Calculated properties

PBEsol on rescaled r2SCAN geometries run on hexagonal TiB2 (No. 191), bound F–vacancy pair, with the vacancy on the B site,, F coordination: 3 Ti + 4 B (remark: not checked against measurements) finished: E_b of interstitial F to the vacancy (no ZPE, E_b > 0 for attraction) = 3.46 eV, E_b(F–vacancy) for interstitial F (positive = bound, incl. r²SCAN ZPE) = 3.47 eV
r2SCAN run on hexagonal Hf (No. 194), F–vacancy complex, F at a site neighboring 3 Hf (remark: not checked against measurements) finished: E_b of interstitial F to the vacancy (no ZPE, E_b > 0 for attraction) = 0.74 eV, ZPE-corrected binding energy of interstitial fluorine to the vacancy (positive for attraction) = 0.74 eV
r2SCAN+rVV10 on rescaled r2SCAN geometries run on cubic CoSi2 (No. 225), bound F–vacancy pair, with the vacancy on the Co site,, F at a site neighboring 2 Si (remark: not checked against measurements) finished: E_b of interstitial F to the vacancy (no ZPE, E_b > 0 for attraction) = 1.23 eV, E_b(F–vacancy) for interstitial F (positive = bound, incl. r²SCAN ZPE) = 1.23 eV